At the r2SCAN+rVV10 level, R-3m Y2C(0001) on Pn-3m Cu2O(111) shows a shortest distance across of 2.17 Å and an interface dipole of -0.11 eV.